First-principles data

TiSi2-type Ge2Ti
functional: DFT-r2SCAN
ρ: 6.75 g/cm³
ΔE vs. competing phases: 49 meV/atom
energy of cohesion: 4.54 eV/atom
total density of states (TDOS) at EF: 0.33 per eV per atom
experiment: density 6.69 g/cm³ (TiSi2 type, X-ray)

Hf4NS (P-6m2)
functional: DFT-r2SCAN
ρ: 12.16 g/cm³
ΔE vs. competing phases: 114 meV/atom
energy of cohesion: 6.68 eV/atom
total density of states (TDOS) at EF: 0.47 per eV per atom

Cu4HoPd (Cmmm)
functional: DFT-r2SCAN
ρ: 9.76 g/cm³
total density of states (TDOS) at EF: 0.427 per eV per atom

F6Rb2Th (P-62m)
functional: DFT-r2SCAN
ρ: 5.49 g/cm³
energy of cohesion: 5.27 eV/atom